{"compound": "a-Ga2O3", "system": "O atom (bonded to 3 Ga; 2.72 Å from the defect) at interstitial H (charge +1; as a hydroxyl; nearest metals Ga at 2.5 Å, Ga at 2.6 Å, Ga at 2.6 Å, Ga at 3.2 Å and Ga at 3.3 Å)", "method": "HSE06 on r2SCAN geometries", "remark": "such values missed their lab check; a learned potential made the glass", "¹⁷O NMR quadrupolar coupling parameter C_Q [MHz]": 4.87}
{"compound": "amorphous In-Ga-Zn oxide (In:Ga:Zn = 5:1:6)", "system": "In atom (neighbours O at 2.04, 2.05, 2.06 and 2.07 Å; nearest metal Zn at 3.10 Å; 4.34 Å from the defect) at an O vacancy holding one H (charge 0; as H on metal; the missing O was bonded to 1 In and 3 Zn; nearest metals Zn at 1.9 Å, Zn at 2.0 Å, In at 2.2 Å, Zn at 2.2 Å and Zn at 3.1 Å)", "method": "LAK on r2SCAN geometries", "remark": "not checked against measurements; a learned potential made the glass; it may ionize in a larger cell; the isotropic part lacks core polarization; this form is never the stable one in HSE06", "isotropic part of the ¹¹⁵In hyperfine tensor [MHz]": 242, "smallest-magnitude principal value of the ¹¹⁵In hyperfine tensor [MHz]": 238, "A_mid(¹¹⁵In) (hyperfine principal value of intermediate magnitude) [MHz]": 238, "A_max(¹¹⁵In) (hyperfine principal value of largest magnitude) [MHz]": 249}
{"compound": "polar Pca2₁ phase of HfO2 with 3.12 cat.% Be and compensating vacancies on 1.56% of O sites", "system": "(111) film, +2% biaxial strain, Hf31BeO63 SQS cell, single domain, axis 1 = long axis, axis 3 ∥ P (fluorite reference)", "method": "r2SCAN+rVV10", "remark": "not checked against measurements", "33 component of the piezoelectric stress tensor e [C/m2]": -1.74, "31 component of the piezoelectric stress tensor e [C/m2]": -2.36, "32 component of the piezoelectric stress tensor e [C/m2]": -1.63, "15 component of the piezoelectric stress tensor e [C/m2]": -0.24, "24 component of the piezoelectric stress tensor e [C/m2]": 0.58}
{"compound": "Ir(111) with a terrace F coverage of 1.0 nm⁻²", "system": "etch step *IrF2 + *F → IrF3(g) (the Ir is an adatom, and takes F from the terrace), 1.02 nm² surface cell", "method": "rev-vdW-DF2//r2SCAN+rVV10", "remark": "not checked against measurements; a higher saddle may lie on the way; the saddle may be that of another motion", "reaction barrier [eV]": 0.15, "reverse activation energy from the adsorbed products [eV]": 0.46}
{"compound": "sublimation 1/2 Mo2(iPr-amd)2(OAc)2(s) → MoC10H20N2O2(g)", "system": "P-1 molecular crystal with 1 formula unit in the primitive unit cell", "method": "rev-vdW-DF2", "remark": "this method missed its lab check on differences between like compounds; this functional's sublimation energies depend on the pseudopotentials", "static energy of sublimation ΔE_sub, phonons and molecular vibrations excluded [kJ/mol]": 414.2, "latent heat of sublimation at 298 K, estimated by subtracting 2RT from the static energy [kJ/mol]": 409.3}
{"compound": "W(CO)6 adsorbed on bare CoSi2(111), ending in a Si-Co-Si trilayer", "system": "coverage 0.91 per nm², intact", "method": "r2SCAN+rVV10", "remark": "partly dissociated, with a bond stretched by over 18%; at best metastable, as a reacted form is lower in r2SCAN+rVV10", "net charge of the adsorbed species by Bader partitioning [e]": -2.48, "adsorbate-induced work-function shift, Δφ [eV]": -0.14}
{"compound": "amorphous mixed oxide of indium, gallium and zinc in the atomic proportions 2:1:1", "system": "Ga atom (bonded to 5 O at 1.86 to 2.33 Å), undefected host, quenched structure no. 6", "method": "HSE06 on r2SCAN geometries", "remark": "such values missed their lab check; a learned potential made the glass", "C_Q (e²qQ/h) of ⁷¹Ga [MHz]": 24.5}
{"compound": "clean (110) surface of RuAl", "system": "intact adsorbed HfI4, 1.00 nm⁻² coverage", "method": "r2SCAN on r2SCAN+rVV10 geometries", "remark": "partly dissociated, with a bond stretched by over 18%", "work function Φ of the adsorbate/substrate system [eV]": 4.22}